| compound | symmetry | method | remark | result |
|---|---|---|---|---|
| CdInAlSe3Te | P1 | r2SCAN+D3(BJ)-ATM | doubtful: it includes the strain energy of another functional's geometry | ΔH_f -0.76 eV atom⁻¹ |
| Cs2NaRhCl6 | Fm-3m | PET-MAD-S 1.6 (machine-learned potential) | - | G_Hill 15.69 GPa; Young's modulus E in the Hill approximation 38.85 GPa; stiffness matrix element C11 46.47 GPa; stiffness matrix element C12 13.82 GPa; stiffness matrix element C44 15.28 GPa; ν (Hill average) 0.238 |
| ordered Ga0.75Al0.25P0.75Sb0.25 | R3m | HISS | doubtful | electron effective mass m* 0.38 m_e |
| Cu2SnTe3 | Imm2 | hybrid DFT (HSE06) | - | volume per atom 29.0 Å³ per atom |
| InAlBP3 | P3m1 | MACE-MPA-0 (machine-learned potential) | - | G_Hill 31.45 GPa; Young's modulus E in the Hill approximation 83.98 GPa; stiffness matrix element C11 121.3 GPa; stiffness matrix element C12 59.32 GPa; stiffness matrix element C13 56.77 GPa; stiffness matrix element C33 187.6 GPa |
| AlCo3Ti2 | P4/mmm | DFT (r2SCAN) | - | lowest optical-branch frequency at the BZ center (negative for an imaginary mode) 140.1 cm-1 |
| AlTe | R-3m | DFT (LDA) | - | volume per atom 29.6 Å³ per atom |
| NbAg5 | P4/mmm | MACE-MPA-0 (machine-learned potential) | - | stiffness matrix element C44 41.88 GPa; ν (Hill average) 0.388; polycrystalline longitudinal sound velocity 3.589 km s⁻¹; transverse sound velocity v_t of the polycrystalline aggregate 1.534 km s⁻¹; Debye temperature from elastic constants 197.4 K |